## (101) face of α-cristobalite (SiO2) bearing 4.9 single silanols (≡Si–OH) per square nanometre, reaction O-SnI3* + H2O → O-SnI2(OH)* + HI (co-reactant's ligand exchange; following O-H* + SnI4 → O-SnI3* + HI; the grafted Sn is bonded to one O of the surface), A_cell = 1.63 nm²
HSE06-D3(BJ)//r²SCAN+rVV10 results
calculated energy gap of the unreacted thin slab including surface states: 3.79 eV
vacuum-referenced highest occupied level of the unreacted slab: -7.63 eV
lowest unoccupied orbital energy of the unreacted slab on the vacuum scale: -3.85 eV
calculated post-reaction bandgap of the thin slab with surface states included and any volatile product desorbed: 4.33 eV
highest occupied orbital energy E_HOMO of the reacted slab (vacuum level at zero, any gaseous product desorbed): -7.90 eV
vacuum-referenced LUMO level of the slab after the step and desorption of any gaseous product: -3.57 eV